Simulation summary

We ran transition-state theory on rev-vdW-DF2 with r2SCAN+rVV10's prefactor on a single Cu atom adsorbed on clean TaC(100) (remark: the same calculation in r2SCAN+rVV10 missed its lab check on barriers) and found that its site-to-site jump frequency per path along the easiest direction at 25 °C is 3.6e+09 s⁻¹, its site-to-site jump frequency per path along the easiest direction at 100 °C is 1.2e+10 s⁻¹ and its site-to-site jump frequency per path along the easiest direction at 250 °C is 5.1e+10 s⁻¹. We ran r2SCAN on a complex of a Si antisite on the C site and interstitial O in 4H-SiC (4H polytype, charge 0, C1 symmetry, atom: the defect's Si, with 1 O and 3 Si as neighbours) (remark: the structure changed as it relaxed) and found that its Einstein frequency along the stiffest axis (all other atoms fixed) is 658 cm⁻¹, its Einstein wavenumber along the intermediate principal axis (all other atoms fixed) is 539 cm⁻¹ and its single-atom vibrational frequency in the softest direction with all other atoms frozen is 488 cm⁻¹. We ran DD-PBE0 on r2SCAN geometries on an extra ruthenium atom in amorphous SiO2 with an OH content of one group per six Si atoms (q = -1 e, Fermi level in mid-gap, arithmetic mean over the global-minimum sites of the cells) (remark: not checked against measurements; the glass is a bond-switching model) and found that its solution energy relative to a free ruthenium atom is 1.45 eV. We ran transition-state theory on rev-vdW-DF2//r2SCAN+rVV10 on the reaction SiH2Cl* → SiH2* + Cl* (decomposition of an adsorbed fragment; the group's Cl moves to a surface Si atom that is three or more bonds from its site, and its Si atom bonds to a surface Si atom that is bonded to its site) at two neighbouring rebonded atoms at a step's foot (Si-SiH2Cl and Si-Cl) on rebonded SB step model of otherwise clean Si(001)-(2 × 1) (surface supercell of 4.73 nm²) (remark: r2SCAN+rVV10 missed its lab check on barriers; a bare dimer is flat rather than buckled in some state; its electronic state is in doubt; the steps were kept buckled, though a level form with spins is lower in some methods) and found that its log10 of k in 1/s for the activated step at a temperature of 400 °C is 6.1, its log10 of k in 1/s for the activated step at a temperature of 600 °C is 7.7, its log10 of k in 1/s for the activated step at a temperature of 800 °C is 8.7 and its log10 of k in 1/s for the activated step at a temperature of 1000 °C is 9.4. When the I_2 stacking fault on (0001) in CdS in P6_3mc (3% tensile strain normal to the plane, including the work done against the constant normal stress) is calculated with LDA on r2SCAN geometries (remark: not checked against measurements), the fault energy per unit area is 3.6 mJ/m². When ZrO2:Sr (Pca2₁, 3.12% cation-site substitution, 1.56% of O sites vacant for charge balance) (ε = +3% (biaxial), (001) film, Zr31SrO63 SQS supercell, uniform P reversal along the tetragonal-mediated path) is calculated with r2SCAN+rVV10 (remark: not checked against measurements; the tetragonal structure is no minimum here, so the path may pass by others), the relative energy of the reversed state (initial state = 0, dopants not redistributed) is 15.8 meV per formula unit and the half of the polarisation reversal 2P_s along the c-axis is 35.2 μC cm⁻². When a Zn atom (bonded to 4 O at 1.88 to 2.03 Å) in low-density a-InGaZnO4 (ρ = 4.75 g/cm³) (pristine, quenched model 6) is calculated with LAK on r2SCAN geometries (remark: such values missed their lab check; a learned potential made the glass; the sign means little, as η is near 1), the ⁶⁷Zn NMR quadrupolar coupling parameter C_Q is -17.4 MHz. We ran PBEsol + Boltzmann transport with a constant mean free path on CdTi2 in I4/mmm (geometry optimized at the r²SCAN level) (remark: the same calculation in r2SCAN missed its lab check; a component's sign depends on the scattering that is assumed) and found that its ordinary low-field Hall coefficient R_H for B ∥ a at 295 K (negative for electrons) is 7.22 ×10⁻¹⁰ m³/C, its low-field ordinary R_H (295 K, H ∥ c) is -6.28 ×10⁻¹⁰ m³/C and its direction-averaged ordinary low-field Hall coefficient R_H at 295 K (negative for electrons) is 2.72 ×10⁻¹⁰ m³/C. When an O atom (bonded to 2 In and 2 Zn; 3.45 Å from the defect) at interstitial H (charge -1; as a hydroxyl; nearest metals Ga at 2.4 Å, Zn at 2.7 Å, Ga at 2.8 Å, Zn at 2.8 Å and Zn at 3.0 Å) in amorphous In-Ga-Zn oxide (In:Ga:Zn = 3:1:1) is calculated with LAK on r2SCAN geometries (remark: such values missed their lab check; a learned potential made the glass; it may ionize in a larger cell; metals trap two of the electrons, and in HSE06 such forms are almost never as stable as charge +1; includes a lasting rearrangement of the glass), the NQCC C_Q for ¹⁷O is -1.43 MHz. When Fe substituting for Al in wurtzite AlN (q = -1, S = 4/2, n_def = 1×10²⁰ cm⁻³, without phonon–carrier scattering, orientational average) is calculated with r2SCAN + T-matrix and Boltzmann transport (remark: this method missed its lab check on dopants that give free carriers; the defect's scattering is probably a little low; leaves out scattering by the defect's spin or reorientation), the lattice thermal conductivity κ_L at 300 K for a boundary mean free path of 20 nm is 29.0 W/mK, the lattice thermal conductivity κ_L at 300 K for a boundary mean free path of 100 nm is 59.6 W/mK and the lattice thermal conductivity κ_L at 300 K for a boundary mean free path of 1000 nm is 95.4 W/mK. When polar orthorhombic (Pca21) ZrO2 with La on 6.25% of the cation sites, Si on 3.12% of the cation sites and compensating vacancies on 1.56% of the O sites (stress-free, one quasi-random Zr29La2SiO63 cell, single domain, axis 1 the long one and 3 along the polarization as counted from fluorite) is calculated with HSE06 (remark: not checked against measurements; the polar phase is strongly distorted), the substrate-clamped piezoelectric response d33,f along c is -2.92 pm/V. We ran HSE06 on interstitial Ir in monoclinic HfO2 in P2_1/c (net spin moment: 2 μB for charge +5, 1 μB for charge +4) (remark: an unsure charge correction; the host also self-traps holes; such energies were too low in their lab check) and found that its optical ionization energy (vertical) for hole detrapping from charge +5 is 0.95 eV. We ran ωB97M-V//PBE0-D3(BJ) on the gas-phase reaction SiMe3(O2CH) → SiMe3 + O2CH (remark: not checked against measurements) and found that its bond dissociation enthalpy, ΔH_298 is 532.2 kJ/mol, its reaction Gibbs energy, Δ_rG, at T = 298 K and p = 1 bar is 480 kJ/mol, its reaction Gibbs energy, Δ_rG, at T = 500 K and p = 1 bar is 444 kJ/mol and its reaction Gibbs energy, Δ_rG, at T = 700 K and p = 1 bar is 407 kJ/mol. We ran r2SCAN-D4//ωB97X-D3(BJ) on the reaction InCl2(AsH3)(g) + e⁻ → InCl2(g) + AsH3⁺(g) + 2e⁻ (remark: not checked against measurements) and found that its 0 K thermochemical threshold energy is 10.09 eV. When the gas-phase reaction GaMe2(OSiH3) → GaMe2 + OSiH3 is calculated with r2SCAN-D4//PBE0-D3(BJ) (remark: not checked against measurements), the bond dissociation enthalpy, ΔH_298 is 456.6 kJ/mol. When the band of the Si-Cl stretch of Cl bonded to Si (mixed with the motion of the slab's own bonds; one mode per cell) at the reacting site after the step O-H* + SiH2Cl2 → O-SiH2Cl* + HCl on hydroxylated α-Al2O3(0001), with 15.3 bridging OH per nm² (1.4 nm² cell) is calculated with r2SCAN+rVV10 (remark: not checked against measurements; the product may have lower forms; less sure, as it couples to atoms that were held), the integrated IR absorption intensity per cell, polarised along the surface normal is 21 km/mol.